DFT results

## amorphous In-Ga-Zn oxide (In:Ga:Zn = 2:1:3), O atom (bonded to 2 In and 2 Zn at 1.90 to 2.21 Å), defect-free, quenched sample 6
r2SCAN with semicore states results
remark: such values missed their lab check; a learned potential made the glass
NQCC C_Q for ¹⁷O: 3.32 MHz